At the r2SCAN + Landauer transport level, Zn occupying Si sites at a symmetric tilt boundary in C11b MoSi2 (boundary plane (112), tilt axis [1-10]) (1.22 solute atoms/nm²) (remark: this method missed its lab check on pure metals' clean boundaries; may not be converged; sensitive to the cell, as the crystal has few channels) shows a specific resistance added to the clean boundary's of 10.7 fΩ m², a specific resistance of 25.6 fΩ m², a mean electron reflection probability of 76.8 % and a Landauer conductance per area of 0.03007 ×10¹⁵ S/m². At the r2SCAN level, the carbon–phosphorus complex (C_Si–P_Si) in α-quartz silica [P3221] (charge +1, C1 symmetry, local vibrational mode: the 2nd highest of 4) (remark: its lab check passed, but had no case like this) shows an isotope shift of the harmonic wavenumber (¹³C in place of ¹²C at the defect's C) of -38.5 cm-1. According to PBEsol, Fe (iron) [Im-3m] (fully relaxed (110)[1-11] shear deformation) has a shear modulus (at small strain) of 90 GPa. According to r2SCAN+rVV10, Au3 cluster adsorbed on the bare TiN(111) surface with Ti termination (lowest-energy isomer identified, without surface reaction) (remark: this method missed its lab check; the program warned about an electronic state; the slab's magnetism may be an artefact) has a binding energy per atom against isolated adatoms (positive if bound) of 0.09 eV, an energy to detach one atom as an isolated adatom of 0.16 eV, an energy per atom relative to the bulk metal of -0.81 eV and a binding energy per atom against free atoms (positive if bound) of 4.63 eV. According to PBEsol ΔSCF on r2SCAN geometries, the boron–platinum complex (B_Si–Pt_Si) in diamond cubic silicon [Fd-3m] (charge +1, atom: Si with 1 Pt at 2.38 Å and 3 Si at 2.38 to 2.39 Å, 2.4 Å from the defect) (remark: such values missed their lab check; one k-point can split like atoms by about 0.3 eV; the frozen core may make Si's shifts 10 to 20% too large; less sure, as charge may have moved towards the hole) has a core-level Si 2p binding-energy shift (relative to the perfect crystal) of 0.55 eV. According to LDA, manganese-doped HfO2, antipolar orthorhombic phase (Pbca), 6.25% of cation sites doped, 3.12% of oxygen sites vacant as compensation (zero external stress, random alloy modelled by one Hf30Mn2O62 SQS) (remark: not checked against measurements) has a shortest edge of the pseudocubic cell of 4.939 Å, a middle edge of the pseudocubic cell of 5.022 Å and a longest edge of the pseudocubic cell of 5.170 Å. At the HSE06 on r2SCAN geometries level, an O atom (bonded to 1 In and 2 Ga; 2.59 Å from the defect) at interstitial H (charge -1; as H on metal; nearest metals In at 1.7 Å, Ga at 2.7 Å, Zn at 3.0 Å, Zn at 3.3 Å and Ga at 3.5 Å) in amorphous InGaZnO4 of low density (5.24 g/cm³) (remark: such values missed their lab check; a learned potential made the glass; usually not the lowest form at this charge) shows a quadrupole coupling C_Q of ¹⁷O of 6.34 MHz. According to optB88-vdW//rev-vdW-DF2, the reaction SiI(CH3)3* → SiI(CH3)2* + CH3* on Cu(111) (remark: not checked against measurements; an adsorbate has partly split) has a reaction energy (each species adsorbed separately) of 0.42 eV.